When an extra Mn atom in organosilicate glass (SiCOH) with two methyl groups to three Si (charge +1, mean over cells) is calculated with r²SCAN (remark: the glass is a bond-switching model), the Bader atomic charge of Mn at the TS of the hop is 0.93 e, the total magnetization at the diffusion saddle point is 5.5 Bohr magnetons, the dNN(Mn) at the migration transition state is 2.19 angstrom and the elastic strain energy of the glass network at the migration transition state is 0.81 eV.
When Mn substituting for Ru (Mn_Ru) in RuTi (Pm-3m, No. 221) is calculated with r²SCAN, the partial charge on manganese from Bader analysis is -0.78 e, the Mn site moment, m(Mn) is 0 Bohr magnetons, the relaxation volume is -2.5 Å^3, the shortest Mn-Ti interatomic distance is 2.62 angstrom and the shortest Mn-Ru interatomic distance is 3.06 angstrom.
When Mn migration by the vacancy mechanism in V2N (P-31m) (on V's site, paired with a vacancy of V) is calculated with r²SCAN, the Bader atomic charge of manganese in the transition-state configuration is 0.33 e, the m_Mn at the TS is 1.97 Bohr magnetons, the V_rel (saddle point) is -1.1 Å^3, the minimum Mn-N distance at the transition state is 1.93 angstrom and the minimum Mn-V distance at the transition state is 2.27 angstrom.
When Mn migration by the interstitial mechanism in Ni2Si (Pnma) (axes b < a < c) is calculated with r²SCAN, the Bader atomic charge of manganese in the transition-state configuration is 0.35 e, the m_Mn at the TS is 2.84 Bohr magnetons, the V_rel (saddle point) is 21.1 Å^3, the minimum Mn-Ni distance at the transition state is 2.15 angstrom and the minimum Mn-Si distance at the transition state is 2.15 angstrom.
We ran r²SCAN on r²SCAN+rVV10 geometries on a Mn atom (in C5H5Mn; bonded to 5 C, and to 2 O of the surface) of the adsorbed product of the step O-H* + MnCp2 → O-Mn(C5H5)* + CpH on hydroxylated α-cristobalite SiO₂(101) (single silanols, 4.9 OH/nm²) (coverage 0.61 per nm²) (remark: the product may have lower forms; less sure, as electrons probably drifted into a level that the hole pulls down) and found that its Q_Bader of Mn (final state, incl. core-hole charge) is 1.49 e, its on-site spin magnetic moment μs of Mn (XPS final state, with core hole) is 3.64 Bohr magnetons and its number of electrons gained by the adsorbate on core-hole formation from Bader analysis, which overestimates the charge transfer is 0.27.
When Mn migration by the vacancy mechanism in Pd2Si (P-62m) (on Pd's site, paired with a vacancy of Pd) is calculated with r²SCAN, the Bader charge of Mn in the lowest-energy configuration is 0.94 e, the local magnetic moment on Mn in the most stable configuration is 4.05 Bohr magnetons, the defect relaxation volume in the ground state is -5.1 Å^3, the shortest Mn-Pd distance in the lowest-energy state is 2.76 angstrom and the shortest Mn-Si distance in the lowest-energy state is 2.76 angstrom.
When Mn substituting for Al (Mn_Al) in RhAl (Pm-3m, No. 221) is calculated with r²SCAN, the partial charge on manganese from Bader analysis is 0.84 e, the Mn site moment, m(Mn) is 3.91 Bohr magnetons, the relaxation volume is 1.6 Å^3, the shortest Mn-Rh interatomic distance is 2.62 angstrom and the shortest Mn-Al interatomic distance is 2.96 angstrom.
When interstitial Mn in a-SiN:H with 20 at.% H (charge 0, mean over cells' lowest sites) is calculated with r²SCAN (remark: the glass is a bond-switching model; the guest binds to a flaw of the glass in some cells), the atoms-in-molecules (AIM) charge on Mn is 1.33 e and the total magnetisation is 5 Bohr magnetons.
When brittle cleavage along a (001) sheet of Mn solutes occupying Mo lattice sites in MoSi₂ (I4/mmm, No. 139) (C11b structure, 2.44 Mn per nm² or 1 per 4 primitive cells of the plane, neutral cell, cut between atomic planes 1.33 Å apart, with Si outermost on both sides, with Mn on the relaxed surface after cleaving) is calculated with r²SCAN, the partial charge on manganese from Bader analysis is -0.02 e, the shortest Mn-Si interatomic distance is 2.367 angstrom, the Mn height above the topmost host atom is -1.41 angstrom and the Mn site moment, m(Mn) is 1.51 Bohr magnetons.
When brittle cleavage along a (10-10) sheet of Mn solutes occupying Ta lattice sites in TaN (P-6m2, No. 187) (WC-type structure, 2.95 Mn per nm² or 1 per 4 primitive cells of the plane, neutral cell, cut between atomic planes 1.70 Å apart, with N outermost on one side and Ta on the other, with Mn on the relaxed surface after cleaving, on the side cut with Ta outermost) is calculated with r²SCAN (remark: r2SCAN probably overstates the clean faces' magnetism), the partial charge on manganese from Bader analysis is 1.16 e, the shortest Mn-N interatomic distance is 2.079 angstrom, the Mn height above the topmost host atom is -0.32 angstrom and the Mn site moment, m(Mn) is 3.23 Bohr magnetons.